DFT results

DFT (PBE) run on GeSi5P2N6 [Pm] finished: density of states within about 0.4 eV of the Fermi energy = 0.197 states/eV per atom
DFT (r2SCAN) run on Ti₂BiNaO₆ [R3, no. 146], Sb-on-Ti substitution (3-fold site), 1 in every 8 substituted finished: total spin moment per cell = 1 μ_B, largest on-site spin moment = 0.173 μ_B
hybrid DFT (HSE06) run on ordered Cd₀.₅Hg₀.₅Te (11-20) surface [P3m1, no. 156], thickness t = 4.6 Å finished: ionization potential (IP) = 5.9 eV
DFT (PBE) run on TiPdCdZn [Pmm2] finished: density of states within about 0.4 eV of the Fermi energy = 0.756 states/eV per atom